First-principles data

Ti2MnB2 (space group Cmmm); DFT (PBEsol); volume 10.2 Å3/atom